{"formula": "TaNbCN", "sg": "#156", "xc": "PBEsol", "ΔE_f [eV per atom]": -0.84}
{"formula": "Ca2IrRhO6", "sg": "C2/m", "xc": "MACE-MPA-0 (machine-learned potential)", "ΔE_f [eV per atom]": -1.85}
{"formula": "PdTl₂Cl₆", "sg": "#225", "xc": "optB88-vdW", "ΔE_f [eV per atom]": -0.99}
{"formula": "CaLaNi₄Ge₂", "sg": "#187", "xc": "PET-OMat-S (machine-learned potential)", "ΔE_f [eV per atom]": -0.50}
{"formula": "BaSn₂O₃", "sg": "#63", "xc": "r²SCAN", "ΔE_f [eV per atom]": -1.99}
{"formula": "MgLa₄Cu", "sg": "#123", "xc": "r²SCAN", "ΔE_f [eV per atom]": -0.05}
{"formula": "W3FeS4", "sg": "P-1", "xc": "HSE06", "remark": "doubtful: it includes the strain energy of another functional's geometry", "ΔE_f [eV per atom]": -0.52}
{"formula": "La₂OS₂", "sg": "#36", "xc": "PBEsol", "ΔE_f [eV per atom]": -2.71}
{"formula": "NaAgInGaTe₄", "sg": "#82", "xc": "PET-OMat-S+D3(BJ) (machine-learned potential)", "ΔE_f [eV per atom]": -0.33}
{"formula": "ordered LiAl₀.₂₅Ga₀.₇₅Se₂", "sg": "#119", "xc": "r²SCAN", "ΔE_f [eV per atom]": -1.09}
{"formula": "Pd₅Au₂Cu", "sg": "#139", "xc": "OFR2", "remark": "doubtful: it includes the strain energy of another functional's geometry", "ΔE_f [eV per atom]": -0.07}
{"formula": "Pt₄CoCuAl₆", "sg": "#139", "xc": "PBEsol", "ΔE_f [eV per atom]": -0.77}